DFT results

HSE predicts that a complex of N-site O and Al-site Si in wurtzite AlN (P63mc) (charge +1, spin 1/2, about Cs symmetry, nucleus: N with 1 Si at 1.78 Å and 3 Al at 1.91 to 1.95 Å, 1.78 Å from the atom with the most spin) (remark: this charge is never the stable one) has an isotropic hyperfine parameter A_iso of ¹⁴N of 28.9 MHz, a ¹⁴N dipolar HFCC A_dip (A∥ = A_iso + 2A_dip) of 3.68 MHz, a ¹⁴N nuclear quadrupole coupling constant of 0.95 MHz, a quadrupole asymmetry parameter of 0.19, a Voronoi spin population of the atom of 0.079 electrons and a s-orbital spin population in the atom's PAW sphere of 0.010 electrons.

PBEsol on HSE06 geometries gives a complex of Ga-site In and Ga-site Mg in wurtzite GaN (P63mc) (charge 0, spin 1/2, about C1 symmetry, nucleus: N with 3 Ga at 1.91 Å and 1 Mg at 2.05 Å, with the most spin) (remark: may not be the lowest state of this charge; the cell is far too small for this state; not a gapped ground state in this method; sensitive to the k-mesh) an isotropic hyperfine parameter A_iso of ¹⁴N of 1.14 MHz, a ¹⁴N dipolar HFCC A_dip (A∥ = A_iso + 2A_dip) of 2.33 MHz, a ¹⁴N nuclear quadrupole coupling constant of -1.63 MHz and a Voronoi spin population of the atom of 0.051 electrons.

DD-PBE0 on HSE06 geometries predicts that C on B's site next to a vacancy of B in h-BN (P63/mmc) (at the measured lattice, charge -1, spin 1/2, about Cs symmetry, nucleus: N with 2 B at 1.38 to 1.40 Å, 2.52 Å from the atom with the most spin) has an isotropic hyperfine parameter A_iso of ¹⁴N of 98.1 MHz, a ¹⁴N dipolar HFCC A_dip (A∥ = A_iso + 2A_dip) of 21.4 MHz, a ¹⁴N nuclear quadrupole coupling constant of -0.84 MHz and a Voronoi spin population of the atom of 0.434 electrons.

r2SCAN on HSE06 geometries predicts that a complex of O-site F and an O antisite on the N site in sinoite (Si2N2O) (charge +1, spin 1/2, about C1 symmetry, nucleus: N with 3 Si at 1.70 to 1.74 Å, 3.16 Å from the atom with the most spin) (remark: this charge is never the stable one; in a test radical the isotropic part was over 25% off the all-electron value) has an isotropic hyperfine parameter A_iso of ¹⁴N of 2.36 MHz and a ¹⁴N dipolar HFCC A_dip (A∥ = A_iso + 2A_dip) of 0.48 MHz.

DD-PBE0 on HSE06 geometries predicts that La on Zr's site next to N on O's site in monoclinic ZrO2 (P21/c) (charge +3, spin 1/2, on the O site with 3 Zr at a mean 2.09 Å, about C1 symmetry, nucleus: N with 2 O at 1.34 to 1.36 Å, 2 Zr at 2.54 to 2.58 Å and 1 La at 3.00 Å, part of the defect and with the most spin) has an isotropic hyperfine parameter A_iso of ¹⁴N of 39.1 MHz, a ¹⁴N dipolar HFCC A_dip (A∥ = A_iso + 2A_dip) of 40.3 MHz, a ¹⁴N nuclear quadrupole coupling constant of 4.87 MHz and a Voronoi spin population of the atom of 0.650 electrons.